When SrMgGa in #62 is calculated with DFT (LDA), the average volume per atom is 25.5 Å^3/atom.
We ran DFT-r2SCAN on a substitutional Sn impurity at the Bi site in Zr$_{6}$PdBi$_{2}$ in #157 (on 1 of 6 sublattice sites) and found that its density of states N(E) averaged over approximately E$_{F}$ ± 0.4 eV is 0.720 states/eV per atom.
We ran DFT-HSE06 on HfTi$_{2}$N(100) surface in #65 (t$_{film}$ = 6.8 Å) and found that its density of states N(E) averaged over approximately E$_{F}$ ± 0.2 eV is 0.635 states/eV per atom.
When a substitutional C impurity at the N site (site 3 of 6) in ZrTiN$_{2}$ in #99 (on 1 of 24 sublattice sites) is calculated with DFT-r2SCAN, the density of states N(E) averaged over approximately E$_{F}$ ± 0.4 eV is 0.388 states/eV per atom.
When a substitutional Au impurity at the Pt site in La$_{2}$PtCu$_{3}$ in #69 (on 1 of 6 sublattice sites) is calculated with DFT-r2SCAN, the substitutional energy is 0.64 eV.
When a neutral Ti-on-Ge antisite in Ti2VGe2 in P4/mbm (30-atom cell) is calculated with DFT-r2SCAN, the density of states N(E) averaged over approximately E$_{F}$ ± 0.4 eV is 0.668 states/eV per atom.
When a substitutional Hf impurity at the Zr site in CaZrMn$_{4}$Si$_{4}$ in #123 (on 1 of 4 sublattice sites) is calculated with DFT-PBEsol, the substitutional energy is 0.28 eV.
When MgZnSe$_{2}$(110) surface in #122 (t$_{film}$ = 8.2 Å) is calculated with DFT-PBEsol, the surface energy γ is 0.45 J/m².
When B4C2SeS in I-4 is calculated with RPA@r2SCAN, the excess enthalpy over a mechanical mixture of I-42d B$_{2}$CS and I-42d B$_{2}$CSe is 13.92 meV per atom.
We ran DFT (LDA) on Mg$_{12}$InSn$_{3}$ in #123 and found that its density of states N(E) averaged over approximately E$_{F}$ ± 0.4 eV is 0.361 states/eV per atom.
When InTeS(100) surface in #63 (t$_{film}$ = 7.8 Å) is calculated with DFT-r2SCAN (remark: doubtful), the density of states N(E) averaged over approximately E$_{F}$ ± 0.2 eV is 0.324 states/eV per atom.
We ran DFT-r2SCAN on a neutral Ti-on-Ni antisite (site 1 of 3) in TiNi7 in P-6m2 (24-atom cell, Ni-rich) and found that its E$_{form}$ is -1.06 eV.